Simulation summary

MS2 predicts that tetragonal CFeO2Sr (No. 123) (ferromagnetic order) (remark: doubtful: it includes the strain energy of another functional's geometry) has an enthalpy of formation of -0.8 eV per atom.